Simulation summary

the electron-impact fragmentation of Si(NCO)3 gas into the positive ion Si(NCO)2⁺ and the negative ion NCO⁻ was studied in r2SCAN-D4//ωB97X-D3(BJ) (remark: not checked against measurements), where its thermodynamic energy threshold E_thr at 0 K equals 8.96 eV.
Within r2SCAN meta-GGA, Ge on Si's site next to a vacancy of N in beta-Si3N4 in P63/m (on the N site with 3 Si neighbours at a mean 1.74 Å, net spin 0 μB at charge +1 and 1 μB at charge 0, in a metastable form at charge 0) (remark: this method missed its lab check) is found to have a (0/+) thermodynamic transition level above the valence band edge of 2.76 eV and a (0/+) thermodynamic transition level below the conduction band edge of 2.23 eV.
Hafnium-site ruthenium in monoclinic HfO2 in P21/c, no. 14 (charge -1, spin 1/2, about C1 symmetry, nucleus: O with 3 Hf at 2.13 to 2.23 Å and 1 Ru at 2.23 Å, 2.23 Å from the atom with the most spin) was studied in r2SCAN on HSE06 geometries, where its ¹⁷O quadrupole coupling constant equals -1.94 MHz and its atomic spin population (Voronoi partitioning) equals 0.013 electrons.
the surface reaction H2(ad) → 2 H(ad) on Mo(321) with coadsorbed SiCl (5.4 nm⁻²) (1.11 nm² cell) was studied in harmonic transition-state theory on r2SCAN+rVV10//rev-vdW-DF2 (remark: the same calculation in rev-vdW-DF2 missed its lab check on clean surfaces' barriers; an adsorbed state may be short-lived; it may split as it lands; the layer is metastable), where its 200 °C forward rate constant, log10(k/s⁻¹) equals 12.5, its 300 °C forward rate constant, log10(k/s⁻¹) equals 12.6 and its 400 °C forward rate constant, log10(k/s⁻¹) equals 12.6.